Computed values

## clean Mo(110) compared with amorphous SiO₂ with an OH density of 4.1 nm⁻², initial uptake of tricarbonyl(trimethylenemethane)ruthenium after the inhibitor aniline (100 Pa; a layer with a one-molecule gap in each cell wherever it stays), 10 Pa precursor partial pressure
transition-state theory on rev-vdW-DF2//r²SCAN+rVV10 (no better than guessing on published processes) results
remark: this method missed its lab check on sticking probabilities; first steps on ideal surfaces, not a film's selectivity; one patch of a glass that a learned potential made; the reference surface relaxed to a lower form; the slab has a lower form; this approach missed its lab check on selectivity; uptake on Mo(110) may be too high
log10 of the relative uptake rate on Mo(110) versus SiO₂ at 150 °C: 8.7